## BN (boron nitride), N knock-on, h-BN structure, bonded to 3 B, 192-atom cell, 0 K, r2SCAN+rVV10 lattice parameters, PKA direction [0.16 -1 0.84 0.47] in four-index notation, 60° off-bond, 1.0 Å impact parameter on the N atom 4.2 Å ahead, individual trajectory, recoil energy 24.8 eV
r²SCAN molecular dynamics results
E_pot(t = 27.23 fs) − E_pot(perfect crystal): 19.38 eV
E_pot(t = 39.53 fs) − E_pot(perfect crystal): 16.83 eV
E_pot(t = 60.14 fs) − E_pot(perfect crystal): 18.92 eV
E_pot(t = 86.36 fs) − E_pot(perfect crystal): 17.72 eV
E_pot(t = 132.57 fs) − E_pot(perfect crystal): 16.51 eV

## Al2O3 (alumina), Al knock-on, corundum structure, PKA coordinated by 6 O, 190-atom supercell at 0 K, recoil direction [0.22 -0.47 0.25 1], 41° from the direction to a bonded neighbor, impact parameter 0.7 Å with the Al atom 2.6 Å ahead, single trajectory, PKA energy 39.1 eV
r²SCAN molecular dynamics results
E_pot(t = 36.32 fs) − E_pot(perfect crystal): 23.28 eV
E_pot(t = 54.84 fs) − E_pot(perfect crystal): 23.05 eV
E_pot(t = 80.67 fs) − E_pot(perfect crystal): 22.30 eV
E_pot(t = 120.81 fs) − E_pot(perfect crystal): 19.22 eV
E_pot(t = 182.57 fs) − E_pot(perfect crystal): 16.42 eV
E_pot(t = 271.43 fs) − E_pot(perfect crystal): 12.22 eV

## InGaZnO4 (IGZO), O knock-on, Ga/Zn-ordered layered cell with b shortest and c longest, coordinated by 2 Ga and 2 Zn, 182-atom cell, 0 K, kick direction [1 -0.3 -0.75], 42° off the closest bond direction, missing the O atom 2.6 Å downrange by 0.3 Å, one MD trajectory at 24.8 eV recoil energy
r²SCAN molecular dynamics results
remark: may be off, as a trajectory didn't conserve energy well; may depend on the k-points and the cell's size
E_pot(t = 311.69 fs) − E_pot(perfect crystal): 12.95 eV
E_pot(t = 469.18 fs) − E_pot(perfect crystal): 11.13 eV

## AlF3 (aluminum fluoride), F knock-on, α-AlF3 structure, PKA bonded to 2 Al, 176-atom cell, T = 0 K, PKA direction [0.7 0.3 -1 0.95], 28° off the closest bond direction, path passing 0.8 Å from the F atom 5.0 Å downstream, one run with E_PKA = 42.8 eV
PBEsol on r²SCAN geometries results
remark: not checked against measurements
maximum potential energy along the trajectory relative to the perfect crystal: 26.22 eV

## InGaAs2, Ga knock-on, CuAu-ordered zinc blende, PKA bonded to 4 As, 144-atom supercell, 0 K, recoil along [-0.41 -1 -0.02], 41° from the nearest bond direction, impact parameter 1.3 Å to the As atom 4.7 Å ahead, single trajectory at E_PKA = 24.8 eV
r²SCAN molecular dynamics results
E_pot(t = 5.39 fs) − E_pot(perfect crystal): 0.85 eV
E_pot(t = 8.17 fs) − E_pot(perfect crystal): 1.91 eV
E_pot(t = 12.49 fs) − E_pot(perfect crystal): 3.99 eV
E_pot(t = 17.05 fs) − E_pot(perfect crystal): 5.29 eV
E_pot(t = 26.63 fs) − E_pot(perfect crystal): 4.46 eV
E_pot(t = 38.17 fs) − E_pot(perfect crystal): 6.95 eV

## Sb2Te3, recoiling Te atom, tetradymite structure, bonded to 3 Sb, 140-atom cell at 0 K, at r2SCAN+rVV10's lattice, kicked about 3° off the line of one of its bonds, away from that neighbour, 86° from pointing at a bonded neighbour, 122° from the c axis, on a line that passes 1.2 Å from the Te atom 3.7 Å ahead, one trajectory after a recoil of 11.9 eV
r²SCAN results
remark: not checked against measurements
maximum potential energy along the trajectory relative to the perfect crystal: 9.24 eV

## SiC in P63mc, recoiling C atom, 4H polytype, on one of the polytype's inequivalent sites, bonded to 4 Si, 192-atom cell at 0 K, kicked about 3° off the line of one of its bonds, away from that neighbour, 68° from pointing at a bonded neighbour, 112° from the c axis, on a line that passes 1.6 Å from the Si atom 3.2 Å ahead, one trajectory after a recoil of 22.6 eV
r²SCAN results
remark: not checked against measurements
maximum potential energy along the trajectory relative to the perfect crystal: 19.09 eV

## AlAs (aluminum arsenide) in F-43m, Al knock-on, single 22.6 eV recoil along [-1 -0.72 0.65] in a 144-atom cell at 0 K, 4-fold As coordination, launched 11° from the vector to a bonded neighbour, initial line of flight passing 0.5 Å from the As atom 2.4 Å ahead
r²SCAN results
remark: not checked against measurements
maximum potential energy along the trajectory relative to the perfect crystal: 18.74 eV

## WSe2 (tungsten diselenide), W knock-on, 2H polytype, 6-fold Se-coordinated, 150-atom supercell at 0 K, r2SCAN+rVV10 lattice constants, recoil along [-1 0.5 0.5 0.29], 24° from the nearest bond direction, impact parameter 1.0 Å to the Se atom 2.3 Å ahead, single trajectory at a 35.7 eV recoil
r²SCAN molecular dynamics results
E_pot(t = 1056.88 fs) − E_pot(perfect crystal): 20.21 eV
E_pot(t = 1589.38 fs) − E_pot(perfect crystal): 18.23 eV

## GaSb (gallium antimonide) in F-43m, Ga knock-on, one simulation of a primary knock-on atom with 4 bonds to antimony, 0 K cell of 144 atoms, launched with 13.1 eV roughly 3° off [100] and 53° from head-on toward a bonded neighbor, launch line passing 2.0 Å from the antimony atom 4.7 Å ahead
r²SCAN molecular dynamics results
E_pot(t = 59.17 fs) − E_pot(perfect crystal): 4.46 eV
E_pot(t = 89.15 fs) − E_pot(perfect crystal): 8.20 eV
E_pot(t = 132.81 fs) − E_pot(perfect crystal): 8.74 eV
E_pot(t = 198.34 fs) − E_pot(perfect crystal): 10.69 eV
E_pot(t = 295.84 fs) − E_pot(perfect crystal): 9.95 eV
E_pot(t = 438.34 fs) − E_pot(perfect crystal): 8.11 eV

## HfO2 (hafnium oxide), Hf knock-on, monoclinic P2_1/c baddeleyite structure with a < b < c and β = 99°, CN = 7 (O), 192-atom cell, 0 K, knock-on direction [-1 -0.09 0.02], 47° off aiming at a bonded neighbour, line of flight 0.8 Å from the O atom 3.5 Å in front, one MD trajectory after a 51.4 eV recoil
r²SCAN molecular dynamics results
E_pot(t = 92.08 fs) − E_pot(perfect crystal): 31.81 eV
E_pot(t = 137.9 fs) − E_pot(perfect crystal): 32.33 eV
E_pot(t = 207.88 fs) − E_pot(perfect crystal): 29.82 eV
E_pot(t = 308.63 fs) − E_pot(perfect crystal): 27.65 eV
E_pot(t = 462.38 fs) − E_pot(perfect crystal): 23.33 eV
E_pot(t = 694.87 fs) − E_pot(perfect crystal): 19.48 eV

## Si2N2O (disilicon dinitride oxide), O knock-on, sinoite structure, axes c < b < a, PKA bonded to 2 Si, 200-atom supercell, 0 K, recoil about 3° off the line of one of its bonds, towards that neighbour, 3° from the nearest bond direction, 84° from the c axis, impact parameter 0.1 Å to the Si atom 1.6 Å ahead, single trajectory at 51.4 eV PKA energy
r²SCAN molecular dynamics results
remark: the pseudopotentials are a few % off in the closest collision
E_pot(t = 2.72 fs) − E_pot(perfect crystal): 23.37 eV
E_pot(t = 3.69 fs) − E_pot(perfect crystal): 35.00 eV
E_pot(t = 5.53 fs) − E_pot(perfect crystal): 12.34 eV
E_pot(t = 8.25 fs) − E_pot(perfect crystal): 6.36 eV
E_pot(t = 12.44 fs) − E_pot(perfect crystal): 8.79 eV
E_pot(t = 18.46 fs) − E_pot(perfect crystal): 17.30 eV